First-principles data

gaseous La(tBu)Cl2, name: (tert-butyl)dichlorolanthanum
functional: binary-encounter-Bethe (BEB) theory on G0W0 levels//ωB97X-D3(BJ)
remark: not checked against measurements
maximum of the total ionization cross section σ_ion(E) for electron collisions: 25.1 Å²
peak position of the electron-impact ionization cross section: 68 eV

interstitial In near the interface of amorphous Al2O3 on amorphous InGaZn4O7, 0.7 Å into the amorphous InGaZn4O7 from interface 2, bonded to 5 O at charge +3, bonded to 5 O at charge +1
functional: HISS
remark: one site in one model; the glass itself may hold the carrier; includes a wider rearrangement of the stack; the defect moves or rebonds away from this site; not converged with the cell's size; the same calculation in HSE06 missed its lab check
(+3/+1) charge transition level above the VBM of amorphous InGaZn4O7: 3.40 eV

C_Hf defect near the interface between amorphous HfO2 and the amorphous SiO2 beneath it, d = 0.1 Å from interface 2 into a-SiO2, local coordination 7 × O
functional: HISS
remark: one site in one model; shallow levels aren't counted; includes a wider rearrangement of the stack; its depth differs with its charge
equilibrium charge state for EF = E_VBM of a-HfO2: 2 e
stable charge state at the CBM of amorphous HfO2: -4 e

H2O* dissociation to OH* and H* on the Rh(211) surface at a Cp precoverage of 1.7 nm⁻², cell cross-section 1.78 nm^2
functional: harmonic transition-state theory on RPBE//rev-vdW-DF2
remark: the search may have missed a lower arrangement of the layer; any barrier to entering the layer is left out
log10(reaction probability per collision from the gas) at 300 °C, site blocking by the layer ignored: -7.5

clean α-Al2O3(1-102) surface, etch step *AlCl2 + HCl(g) → *AlCl2-Cl + H (on 1 Cl) (HCl splitting its H-Cl bond; once the site has reacted with 2 HCl), supercell cross-section 1.22 nm²
functional: rev-vdW-DF2//r²SCAN+rVV10
remark: not checked against measurements; a lower path may exist
barrier height ΔE‡ above the adsorbed pre-reaction complex: 0.72 eV
barrier height relative to the separated reactants: 0.07 eV

Zn,W-codoped polar orthorhombic Hf0.5Zr0.5O2 (Pca2₁) with 3.12% Zn and 3.12% W on the cation sites, stress-free boundary conditions, one quasirandom Hf15Zr15ZnWO64 simulation cell, whole-cell polarization switching that swaps polar and spacer layers
functional: r²SCAN+rVV10
remark: not checked against measurements
ΔE between final and initial polarization states, E_final − E_initial, with dopants kept on their original sites: -0.7 meV per formula unit
Ps along c (ΔP/2): 52.8 μC/cm2

luzonite Ga3AlAs4 [P-43m], interstitial W, an ordered alloy
functional: HSE06
remark: a lower state may be missing; a further charge may be stable; this method missed its lab check
lowest stable defect charge state: 0.00 e

the reaction Al(dmap)Cl2* → AlCl2* + dmap* on Al-terminated Ni2Al3(10-11), dmap: 1-dimethylamino-2-propoxide
functional: rev-vdW-DF2
remark: this method puts whole depositions too far uphill
ΔE_rxn (species adsorbed separately): 0.08 eV